With r2SCAN+rVV10, we obtain for NiAuO2(NO3) in No. 14 a computed direct band gap of 1.09 eV.